DFT results

Formula	Space group	Case	Method	Remark	Result
CH2CCH* on the Si-terminated hexagonal MoSi2(10-11) surface	-	-	rev-vdW-DF2	this method missed its lab check	reaction energy of formation from gaseous CH4 and gaseous H2 2.60 eV
alpha-quartz SiO2	P3221	N_O, total spin moment of 2 μB in the +1 charge state and 1 μB in the 0 charge state	HSE06	such barriers missed their lab check, and real ones can be far lower	hole capture barrier Eb (classical, CCD, initial charge state q = 0) 0.00 eV; activation barrier for capture of a hole at charge 0, Marcus model 0.00 eV
baddeleyite-type HfO2	-	Co_Hf, charge -2, spin 3/2, about C1 symmetry, nucleus: Hf with 7 O at 1.97 to 2.29 Å, 3.84 Å from the atom with the most spin	HSE06	-	integrated spin magnetization in the atom's Voronoi volume 0.004 electrons; Nd↑ − Nd↓ in the atom's PAW sphere 0.004 electrons
the reaction CH3CC(O)CHC* → CH3C* + CCHCO* on Ru(0001)	-	-	optB88-vdW//rev-vdW-DF2	the same calculation in rev-vdW-DF2 missed its lab check	activation energy from the adsorbed reactant 0.38 eV